cleavage of SiHI₂* into SiI₂* and H* on CsCl-structured RuSi(110) with Ru/Si termination and 10.3 preadsorbed Si per nm², A = 0.97 nm² by rev-vdW-DF2 (remark: the saddle has no imaginary mode on a rigid slab; the barrier may be too low, as DFT didn't follow the whole path) => Si-H distance in the transition state (breaking bond) 1.94 Å, net Bader charge on the adsorbate in the transition state -0.62 e, zero-point correction to the forward barrier -0.05 eV